| Crystal | Space group | Case | Theory | V/N [Å^3/atom] |
|---|---|---|---|---|
| zinc-blende SiGe | - | +2% (110) biaxial strain | Tersoff (force field) | 22 |
| tetragonal BaPdGe3 | I4mm | -3% uniaxial strain parallel to [110] | HISS | 21 |
| orthorhombic CuBiZrS4 | Imma | P = 2 GPa | SevenNet-0 (machine-learned potential) | 22 |
| orthorhombic MgCdSSe | Pmm2 | P = 1.5 GPa | PET-OMAD-S (machine-learned potential) | 25 |
| tetragonal CoAlSi | P4/nmm | - | SevenNet-l3i5 (machine-learned potential) | 13 |
| tetragonal Ta3W2Mo | P4/mmm | - | DFT (PBEsol) | 16 |
| hexagonal Mg2NiAl3 | P63/mmc | - | r2SCAN meta-GGA | 16 |
| orthorhombic Cs2P2SO5 | Imm2 | +1% (001) biaxial strain | DFT (PBEsol) | 24 |